adsorbed RuO3 on Al/Ru-terminated RuAl(110) / detailed balance with unit sticking on r2SCAN+rVV10//rev-vdW-DF2 (remark: the same calculation in rev-vdW-DF2 missed its lab check on binding energies; some starts fell apart, so it may be short-lived; the slab's lower magnetic state isn't used) / desorption rate constant at 200 °C, log10(k/s⁻¹): -44.1 / desorption rate constant at 300 °C, log10(k/s⁻¹): -33.3 / desorption rate constant at 400 °C, log10(k/s⁻¹): -25.8
Al[CH3CH(CH2)CH3]2F adsorbate on the Al-terminated NiAl(100) slab / detailed balance with unit sticking on r2SCAN+rVV10//rev-vdW-DF2 (remark: the same calculation in rev-vdW-DF2 missed its lab check on binding energies; some starts fell apart, so it may be short-lived) / desorption rate constant at 200 °C, log10(k/s⁻¹): -9.6 / desorption rate constant at 300 °C, log10(k/s⁻¹): -4.7 / desorption rate constant at 400 °C, log10(k/s⁻¹): -1.2